First-principles data

Ir(111), with a quarter layer of O in fcc hollows (2×2), I atom (in I3Ti; bonded to Ti, and to Ir of the surface; one of 2 alike) of reacted TiI4 (split into I3Ti (on Ir and O) and I (on Ir)), coverage 0.98 per nm² | r2SCAN ΔSCF on r2SCAN+rVV10 geometries (remark: not checked against measurements; other products may be lower) | core-level I 3d5/2 binding-energy shift (relative to I bonded to Ti in gaseous titanium tetraiodide, after adding the adsorbate-free surface's work function) -1.54 eV | initial-state part of the I 3d5/2 shift (relative to I bonded to Ti in gaseous titanium tetraiodide, after adding the adsorbate-free surface's work function) 0.67 eV | final-state (screening) part of the I 3d5/2 shift (relative to I bonded to Ti in gaseous titanium tetraiodide, after adding the adsorbate-free surface's work function) -2.21 eV
(2×1)-reconstructed Si(100) surface with one Si–NH2 and one Si–H per dimer, all Si–NH2 on the same side of the row, I atom (bonded to Si) of intact adsorbed SiH2I2, surface coverage 0.85 nm⁻² | r2SCAN ΔSCF on r2SCAN+rVV10 geometries (remark: not checked against measurements; at best metastable, as a reacted form is lower) | I 3d5/2 XPS chemical shift referenced to the I atom bonded to Si in the free SiH2I2 molecule -2.43 eV | I 3d5/2 BE shift, initial-state part (reference: I bonded to Si in gas-phase SiH2I2) -1.00 eV | final-state contribution to the I 3d5/2 core-level shift relative to I bonded to Si in gas-phase SiH2I2 -1.43 eV
hydroxyl-covered anatase TiO2(001) with a terminal OH density of 4.7 × 10¹⁴ cm⁻², I atom (in I2Ti; bonded to Ti; accepting an H bond from O; one of 2 alike) of the adsorbed product of the step O-H* + O-TiI3* → (O)2TiI2* + HI (earlier: TiI4 binds at O-H and loses I as HI), surface coverage 0.78 nm⁻² | PBEsol ΔSCF on r2SCAN+rVV10 geometries (remark: not checked against measurements; the real surface's full reconstruction is left out; the product may have lower forms) | core-level I 3d5/2 binding-energy shift (relative to I bonded to Ti in gaseous titanium tetraiodide) -1.08 eV
adsorbate-free W(110), I atom (bonded to Si, and to W of the surface; one of 2 alike) of intact adsorbed SiH2I2, surface coverage 0.88 nm⁻² | RPBE ΔSCF on r2SCAN+rVV10 geometries (remark: not checked against measurements; at best metastable, as a reacted form is lower) | I 3d5/2 binding energy shift relative to I bonded to Si in gas-phase SiH2I2 (work function of the adsorbate-free surface added) -2.24 eV
Ru(0001), with a quarter layer of O in hcp hollows (2×2), I atom (bonded to H, and to Ru of the surface) of intact adsorbed HI, coverage 0.99 per nm² | PBEsol ΔSCF on r2SCAN+rVV10 geometries (remark: not checked against measurements; at best metastable, as a reacted form is lower) | I 3d5/2 binding energy shift relative to I bonded to H in gas-phase HI (work function of the adsorbate-free surface added) -1.57 eV